Computed values

We ran r²SCAN on Bi2WO6 in C2/m and found that its calculated energy gap is 2.24 eV.